{"compound": "Hf3SiO8", "space_group": "#121", "method": "r²SCAN", "volumetric mass density [g cm⁻³]": 9.10, "energy relative to competing phases [meV per atom]": 60, "cohesion energy [eV atom⁻¹]": 7.46}
{"compound": "ZrMgAs2", "space_group": "#141", "method": "r²SCAN", "volumetric mass density [g cm⁻³]": 5.29, "energy relative to competing phases [meV per atom]": 51, "cohesion energy [eV atom⁻¹]": 4.25, "DOS at E_F [per eV per atom]": 0.09}
{"compound": "CaO", "space_group": "#194", "method": "r²SCAN", "volumetric mass density [g cm⁻³]": 2.84, "energy relative to competing phases [meV per atom]": 101, "cohesion energy [eV atom⁻¹]": 5.58, "experiment": "CaO (Fm-3m): density = 3.32 g/cm³ (293 K, approximate), cohesive energy = 1062 kJ/mol (standard enthalpy of atomisation)"}
{"compound": "CrVO4-type GaPO4", "method": "r²SCAN", "volumetric mass density [g cm⁻³]": 4.43, "energy relative to competing phases [meV per atom]": 29, "cohesion energy [eV atom⁻¹]": 5.21, "experiment": "GaPO4 (α-quartz homeotype, P3121): density = 3.57 g/cm³ (single crystal, 298 K)"}
{"compound": "Zr3Co11B4", "space_group": "P6/mmm", "method": "r²SCAN", "volumetric mass density [g cm⁻³]": 8.03, "energy relative to competing phases [meV per atom]": 93, "cohesion energy [eV atom⁻¹]": 5.53, "DOS at E_F [per eV per atom]": 0.81}
{"compound": "Hf3Ge4SbTe", "space_group": "#63", "method": "r²SCAN", "volumetric mass density [g cm⁻³]": 9.97, "energy relative to competing phases [meV per atom]": 20, "cohesion energy [eV atom⁻¹]": 4.95, "DOS at E_F [per eV per atom]": 0.26}
{"compound": "Au13AgCu8Pd2", "space_group": "#99", "method": "r²SCAN", "volumetric mass density [g cm⁻³]": 15.33, "energy relative to competing phases [meV per atom]": 4, "cohesion energy [eV atom⁻¹]": 3.69, "DOS at E_F [per eV per atom]": 0.25}
{"compound": "CsCl-type ZnY", "method": "r²SCAN", "volumetric mass density [g cm⁻³]": 5.65, "energy relative to competing phases [meV per atom]": -22, "cohesion energy [eV atom⁻¹]": 3.18, "DOS at E_F [per eV per atom]": 0.95}
{"compound": "BiNaS2", "space_group": "#92", "method": "r²SCAN", "volumetric mass density [g cm⁻³]": 5.09, "energy relative to competing phases [meV per atom]": 18}
{"compound": "Zr4CuC2", "space_group": "P63/mmc", "method": "r²SCAN", "volumetric mass density [g cm⁻³]": 6.49, "energy relative to competing phases [meV per atom]": 133, "cohesion energy [eV atom⁻¹]": 6.53, "DOS at E_F [per eV per atom]": 0.88}
{"compound": "B20 GaPt", "method": "r²SCAN", "volumetric mass density [g cm⁻³]": 14.77, "cohesion energy [eV atom⁻¹]": 4.94, "DOS at E_F [per eV per atom]": 0.212}
{"compound": "TaHf7KC2N8", "space_group": "#6", "method": "r²SCAN", "volumetric mass density [g cm⁻³]": 10.14, "cohesion energy [eV atom⁻¹]": 7.21, "DOS at E_F [per eV per atom]": 0.105}
{"compound": "AlYbNaH2F4", "space_group": "#150", "method": "r²SCAN", "volumetric mass density [g cm⁻³]": 4.35, "energy relative to competing phases [meV per atom]": 45, "cohesion energy [eV atom⁻¹]": 4.27}
{"compound": "ScHf2Ge4VSe12", "space_group": "#5", "method": "r2SCAN+rVV10", "volumetric mass density [g cm⁻³]": 5.71, "energy relative to competing phases [meV per atom]": 59, "cohesion energy [eV atom⁻¹]": 4.45, "DOS at E_F [per eV per atom]": 0.11}
{"compound": "TiTl4S4", "space_group": "#2", "method": "r2SCAN+rVV10", "volumetric mass density [g cm⁻³]": 7.34, "cohesion energy [eV atom⁻¹]": 3.78}
{"compound": "K2InHF2S2", "space_group": "#20", "method": "r2SCAN+rVV10", "volumetric mass density [g cm⁻³]": 3.22, "energy relative to competing phases [meV per atom]": 9, "cohesion energy [eV atom⁻¹]": 3.65}
{"compound": "La3NaO5", "space_group": "#166", "method": "r²SCAN", "volumetric mass density [g cm⁻³]": 5.98, "energy relative to competing phases [meV per atom]": 33, "cohesion energy [eV atom⁻¹]": 6.31}
{"compound": "Ti4SiN3", "space_group": "#194", "method": "r²SCAN", "volumetric mass density [g cm⁻³]": 4.99, "energy relative to competing phases [meV per atom]": 32, "cohesion energy [eV atom⁻¹]": 6.34, "DOS at E_F [per eV per atom]": 0.45}
{"compound": "alpha-PbO2-type SnO2", "space_group": "#60", "method": "r²SCAN", "volumetric mass density [g cm⁻³]": 7.02, "energy relative to competing phases [meV per atom]": 17, "cohesion energy [eV atom⁻¹]": 4.79, "experiment": "SnO2 (P42/mnm): cohesive energy = 1381.1 kJ/mol (atomisation enthalpy at 298 K); SnO2 (tetragonal, hexagonal or orthorhombic): density = 6.95 g/cm³"}
{"compound": "Fe7N2", "space_group": "#20", "method": "r²SCAN", "volumetric mass density [g cm⁻³]": 7.28, "cohesion energy [eV atom⁻¹]": 4.69, "DOS at E_F [per eV per atom]": 0.495}
{"compound": "Cs3AsSe3", "space_group": "#198", "method": "r2SCAN+rVV10", "volumetric mass density [g cm⁻³]": 4.11, "energy relative to competing phases [meV per atom]": 19, "cohesion energy [eV atom⁻¹]": 3.03}
{"compound": "GeSb", "space_group": "R3m", "method": "r²SCAN", "volumetric mass density [g cm⁻³]": 5.87, "energy relative to competing phases [meV per atom]": 125, "cohesion energy [eV atom⁻¹]": 3.09, "DOS at E_F [per eV per atom]": 0.28}
{"compound": "ZnGaON", "space_group": "R3m", "method": "r2SCAN+rVV10", "volumetric mass density [g cm⁻³]": 5.98, "energy relative to competing phases [meV per atom]": 8, "cohesion energy [eV atom⁻¹]": 4.28}
{"compound": "TlHf2N", "space_group": "#194", "method": "r2SCAN+rVV10", "volumetric mass density [g cm⁻³]": 14.24, "cohesion energy [eV atom⁻¹]": 6.20, "DOS at E_F [per eV per atom]": 0.363}